* Ba2Ga3Bi2 in C2/m: r²SCAN+rVV10 DOS(E_F) 0.32 per eV per atom
* BCT-ZnO: r2SCAN E above hull 33 meV atom⁻¹, cohesive energy E_c 3.76 eV/atom, mass per unit volume 5.47 g/cm^3 [observed: ZnO (P63mc): cohesive energy = 173.8 kcal/mol, or 3.768 eV per atom (atomization energy per formula unit); ZnO (zincite, P63mc): density = 5.606 g/cm³]
* Ni6Ga8Si in R-3: r2SCAN R at λ = 450 nm 48 %, R at λ = 550 nm 50 %, R at λ = 633 nm 49 %, R at λ = 650 nm 48 %
* CsTaCl6 in C2/c: r²SCAN+rVV10 minimum Ta–Cl interatomic distance 2.36 Å, minimum Cs–Cl interatomic distance 3.56 Å
* CaFe3Si2O8(OH) in P21/c: r²SCAN+U compression modulus 137 GPa
* Li2S2O6·2H2O in Pnma: HSE06 theoretical minimum direct band gap 7.40 eV, theoretical band gap with SOC 7.40 eV
* C8H14Cl2N10 in P-1: r²SCAN+rVV10 theoretical energy gap 2.18 eV
* Ti3Ni2Ir in Cmmm: r2SCAN E_form -0.58 eV/atom
* Sc6MgNi5 in Cmmm: r2SCAN L* value 66, CIELAB a* 3, CIE b* -7, C*_ab 7
* Rb2Bi2PaS6 in C2/m: r²SCAN+rVV10 average Bader charge of Rb 0.82 e, average Bader charge of Bi 1.38 e, average Bader charge of Pa 2.23 e, average Bader charge of S -1.11 e
* FeTaMoO6 in P42nm: r²SCAN+U elastic stiffness C11 270 GPa, elastic stiffness C12 169 GPa, elastic stiffness C13 160 GPa, elastic stiffness C33 317 GPa, elastic stiffness C44 76.6 GPa, elastic stiffness C66 183 GPa
* K4NaPa3Se8 in R-3m: r²SCAN+rVV10 Se 4p-band center vs. E_F (occupied states) -3.42 eV